Calculated properties

Task: estimate the optB88-vdW//rev-vdW-DF2 result for Al(CH2CHCH2)Cl adsorbed on the Al-terminated NiAl(100) surface (remark: the same calculation in rev-vdW-DF2 missed its lab check).
Answer: formation energy w.r.t. Al(s) + CH4(g) + HCl(g) + H2(g) -0.39 eV

Q: What does PBEsol on r2SCAN geometries give for Mn on N's site in NbN (P-6m2) (rich limits set by the pure elements or spontaneous vacancies, ignoring other compounds) (remark: not checked against measurements)?
A: The dissolution energy of Mn from bulk Mn (Nb-rich) is 4.65 eV and the dissolution energy of Mn from bulk Mn (N-rich) is 7.31 eV.

Task: estimate the harmonic transition-state theory on rev-vdW-DF2 result for the reaction Al(N(CH3)2)2(Cp)* → Al(N(CH3)2)(Cp)* + N(CH3)2* on Al/Cu-terminated θ-CuAl2(101) (remark: this method missed its lab check on barriers).
Answer: log10 of the reverse rate coefficient in s⁻¹ per surface site at 300 °C, for unit coverages of the reacting species 6.8 and log10 of the reactive sticking probability at 300 °C 0.0

Q: What does r2SCAN+rVV10 on rev-vdW-DF2 geometries give for an ordered monolayer of the sulfonic acid C4H10O3S (R-SO3H → RSO3* + H*, R = butyl, H* on a surface anion) on unpassivated (0001) face of hexagonal La2O3 (remark: this kind of calculation missed its lab check; at one density or more, includes a rearrangement of the surface)?
A: The SAM packing density with the lowest energy per adsorbate (2.99 vs 3.74 vs 4.99) is 3.74 molecules/nm².

Q: What does HSE give for a nearest-neighbor W_Hf–S_O pair in monoclinic hafnium oxide (charge -1, spin 3/2, on the O site with 3 Hf at a mean 2.08 Å, about C1 symmetry, nucleus: Hf with 6 O at 2.09 to 2.21 Å and 1 S at 2.40 Å, 4.39 Å from the atom with the most spin) (remark: hardly checked against measurements for such a metal; the isotropic part lacks core polarization)?
A: The smallest-magnitude principal value of the ¹⁷⁷Hf hyperfine tensor is 8.00 MHz, the hafnium-177 hyperfine interaction tensor eigenvalue with the middle absolute value is 8.44 MHz and the hafnium-177 hyperfine interaction tensor eigenvalue farthest from zero is 9.84 MHz.

Q: What does RPBE give for diffusion of the interstitial F along the Σ3 (112)[1-10] symmetric tilt grain boundary in L12 Al3Sc (remark: not checked against measurements)?
A: The barrier height for diffusive migration along [1-10] is 0.57 eV, the barrier height for diffusive migration along [11-1] is 1.12 eV, the lowest-direction migration energy relative to bulk is 0.08 eV and the migration barrier in the easiest direction minus the bulk's, plus the segregation energy is -0.92 eV.

Q: What does r2SCAN on r2SCAN+rVV10 geometries give for a Cl atom (bonded to C of the surface) of reacted SiCl4 (split into Cl3Si (on O) and CH3Cl (with CH3 from the slab, with no bond to the surface)) on α-cristobalite SiO2(101) with 4.9 OCH3 per nm² (coverage 0.61 per nm²) (remark: other products may be lower)?
A: The initial-state Bader charge of Cl (no core hole) is -0.31 e, the Bader charge on core-ionised Cl, counting the hole's positive charge is 0.27 e and the core-hole-induced increase in the adsorbate's Bader electron count (overestimates CT) is 0.42.

Task: estimate the r²SCAN result for an O atom (bonded to 3 Ga; 2.99 Å from the defect) at interstitial H (charge +1; as a hydroxyl; nearest metals Ga at 2.3 Å, In at 2.7 Å, Ga at 3.1 Å, In at 3.3 Å and Ga at 3.3 Å) in amorphous indium-gallium oxide (1:2 In:Ga) (remark: such values missed their lab check; a learned potential made the glass).
Answer: ¹⁷O C_Q 5.65 MHz and EFG asymmetry parameter η 0.55

Task: estimate the HSE result for HfO2/Si(001) interface with a nearby oxygen vacancy (6.5 Å into the amorphous HfO2 from interface 1, the upper (001) face of Si against HfO2, total charge 0, reaction: the O vacancy + H2 → 2 H on its cations) (remark: one path at one site in one model; the start was held apart, and is no minimum; the H2 is bound to the site; not checked against measurements).
Answer: energy of the initial state with respect to the neutral site plus free H2 0.77 eV

Task: estimate the HSE result for a Bi_Se center in zinc selenide (chemical potentials referenced to the elemental phases) (remark: not checked against measurements).
Answer: defect formation energy at mid-gap 3.49 eV, thermodynamically stable charge state at E_F = E_VBM + E_g/2 0.00 e, formation energy at the VBM for charge state +3 2.71 eV, formation energy at the VBM for charge state +1 2.79 eV, formation energy at the VBM for charge state 0 3.49 eV and formation energy at the VBM for charge state -1 4.75 eV

Task: estimate the r2SCAN+rVV10 result for the band of the Si-H stretch of SiH bonded to two Ge and Si (one mode per cell) at the reacting site after the step SiH2* → SiH* + H* (bridging neighbouring atoms of two dimers in one row (Ge and Ge)) on otherwise clean Si(001)-(2×1) surface (cell area 2.4 nm²) (remark: not checked against measurements; the product may have lower forms).
Answer: IR intensity per cell with the field normal to the surface 2.9 km/mol

Q: What does ωB97M-V/SMD//B3LYP-D4 give for B-O bond cleavage in B(OH)F-OSi(OH)3 (a borosilicate glass cluster model) by H3PO4 with H3O⁺ in aqueous solution (3 extra explicit H2O, [preassociated etchant] = 1 M, associative mechanism) (remark: this method missed its lab check)?
A: The electronic energy ΔE of the prereaction complex referenced to the free reactants is -51.0 kJ mol⁻¹, the electronic energy of TS1 (B–O bond formation) relative to the isolated reactants is -43.4 kJ mol⁻¹, the relative electronic energy of the adduct intermediate (separated reactants set to zero) is -60.6 kJ mol⁻¹, the electronic energy of the second transition state (B–O bond breaking with hydrogen transfer) with respect to the isolated reactants is -15.4 kJ mol⁻¹ and the ΔE_elec of the product complex vs. separated reactants is -40.9 kJ mol⁻¹.

Task: estimate the HSE result for interstitial H near the interfaces of ZrO2 on an interfacial SiO2 layer on Si(001) (at 0.4 Å from interface 2 into a-ZrO2 (first SiO2/a-ZrO2 interface), q = +1: bonded to 1 O, q = -1: bonded to 2 Zr) (remark: one site in one model; one charge is only metastable; the H stays a proton, with its electrons on the stack's own atoms; its depth differs with its charge; this method missed its lab check; includes rebonding).
Answer: ΔQ (0/-1) 9.7 amu^½ Å

Task: estimate the DD-r2SCAN result for a nearest-neighbor N_O–Mg_Al pair in theta-alumina (lowest-energy configuration for each charge state) (remark: the pair may not be bound; the supercell may bias an open shell's anisotropy; not checked against measurements).
Answer: slope of defect formation energy vs. (001) biaxial tensile strain, charge state -1, Fermi level at VBM -201 meV/% and slope of defect formation energy vs. tensile strain, uniaxial stress along [100], charge -1, Fermi level at the valence band edge -44 meV/%

Q: What does detailed balance with unit sticking on optB88-vdW//rev-vdW-DF2 give for AlH2(MeCp) adsorbed on Al-terminated D023-ZrAl3(110) (remark: the same calculation in rev-vdW-DF2 missed its lab check on binding energies)?
A: The common logarithm of the desorption rate coefficient k_des in s⁻¹ at 200 °C is -7.9, the common logarithm of the desorption rate coefficient k_des in s⁻¹ at 300 °C is -3.3 and the common logarithm of the desorption rate coefficient k_des in s⁻¹ at 400 °C is -0.1.

Q: What does r2SCAN-D4/SMD//B3LYP-D4 with no outer waters give for the aqueous ([PtCl(OH)4(H2O)]⁻ + 2 H⁺)/([PtCl(OH)2(H2O)]⁻ + 2 H2O) half-cell (n = 2) (remark: the same calculation in ωB97M-V/SMD missed its lab check; the method's mean absolute error on like measurements is 0.26 V)?
A: The E°_red (vs. SHE) is 0.76 V.